crystal; case; theory; remark; EB(F 1s) (adsorbate-free surface E_vac = 0, calibrated to one experimental line) [eV]
fluorinated monoclinic HfO2(-111), with 18.3 F per nm²; "surface F atom (bonded to 2 Hf; 0.3 Å below the adsorbate-free surface's top heavy atom; one of 2 alike) beside intact adsorbed MgCp2, coverage 0.76 per nm²"; PBEsol ΔSCF on r2SCAN+rVV10 geometries; "its lab check passed, but had no case like this; the surface is metastable, as it has a lower form; partly dissociated, with a bond stretched by over 18%; a bond of the surface opens"; 691.97